Computed values

| Formula | Space group | System | Method | Remark | Result |
|---|---|---|---|---|---|
| trigonal NbMoS3Se | P3m1 | - | GFN1-xTB (tight binding) | doubtful: it relaxed to a cell whose proportions differ from the given one's by over 8% | density of states within about 0.4 eV of the Fermi level 0.505 states/eV per atom |
| hexagonal hafnium aluminum nitride (Hf4AlN3) | P6_3/mmc | - | LDA | - | density of states within about 0.4 eV of the Fermi level 0.228 states/eV per atom |
| monoclinic Re3MoS5Se3 | Pm | - | LDA | - | density of states within about 0.4 eV of the Fermi level 0.370 states/eV per atom |
| orthorhombic titanium iridium nickel silicide (Ti2IrNiSi2) | Pmn2_1 | +3% (100) biaxial strain | PBEsol | - | density of states within about 0.4 eV of the Fermi level 0.665 states/eV per atom; energy relative to the unstrained cell 20.63 meV/atom; mean in-plane stress, positive in tension 7.627 GPa |
| monoclinic Ti2TaVGe2Si6 | C2 | -3% strain along the [010] axis, no transverse cell relaxation | PBEsol | - | density of states within about 0.4 eV of the Fermi level 0.315 states/eV per atom; energy relative to the unstrained cell 14.08 meV/atom; uniaxial stress, positive in tension -11.10 GPa |
| hexagonal MgCo6Ge3Si3 | P-6m2 | at 6 GPa | optB88-vdW | - | density of states within about 0.4 eV of the Fermi level 0.491 states/eV per atom |
| tetragonal Te2MoO9 | P4/mmm | same cell size and shape as W2MoO9 | PBE | - | density of states within about 0.4 eV of the Fermi level 0.192 states/eV per atom |
| monoclinic Pt4Ni4Ge3Si5 | Pm | +2.4% uniaxial strain parallel to [010] | PBEsol | - | density of states within about 0.4 eV of the Fermi level 0.283 states/eV per atom; energy relative to the unstrained cell 2.799 meV/atom; uniaxial stress, positive in tension 2.665 GPa |
| ScB2As3 | P-3m1 | at 4.5 GPa | r2SCAN | - | density of states within about 0.4 eV of the Fermi level 0.474 states/eV per atom |
| orthorhombic Sr-Ir-Cd compound SrIrCd4 | Pmma | +3% (001) biaxial strain | r2SCAN | - | density of states within about 0.4 eV of the Fermi level 0.416 states/eV per atom |
| LiPbTiH6 | P42/mmc | - | vdW-DF-cx | - | density of states within about 0.4 eV of the Fermi level 0.297 states/eV per atom |
| hexagonal hafnium cobalt germanide (HfCo6Ge6) | P6/mmm | +2.4% (0001) biaxial strain | r2SCAN | - | density of states within about 0.4 eV of the Fermi level 0.586 states/eV per atom |
| Fe2CoNi3B6 | Amm2 | -2.25% biaxial strain in the (010) plane, other dimensions held | revTPSS | - | density of states within about 0.4 eV of the Fermi level 0.419 states/eV per atom; spin polarisation near the Fermi level -7.96 %; largest spin moment on one atom 1.131 μB |
| monoclinic hafnium titanium carbide (Hf2TiC3) | P2/m | -1.2% (001) biaxial strain | PBEsol | - | density of states within about 0.4 eV of the Fermi level 0.149 states/eV per atom; mean in-plane stress, positive in tension -6.753 GPa |
| Mn2HgS3 | P3m1 | - | PBEsol | - | density of states within about 0.4 eV of the Fermi level 0.282 states/eV per atom; spin polarisation near the Fermi level -16.85 %; largest spin moment on one atom 4.190 μB |
| orthorhombic Zr-Mn-Sn compound ZrMnSn2 | Pmm2 | spins antiparallel between neighbouring (001) planes | PBE | - | density of states within about 0.4 eV of the Fermi level 0.774 states/eV per atom; largest spin moment on one atom 4.008 μB; energy relative to the ferromagnetic start 54.79 meV per Mn atom |